With DFT (PBEsol), we obtain for hexagonal TaGe2 [P6222] (at 15 GPa) (remark: without LO-TO splitting) a highest zone-center phonon frequency of 282 cm⁻¹.
With HSE12, we obtain for tetragonal CdHgTl2Cl2 [P-4m2] a volume of 31.3 Å³ per atom.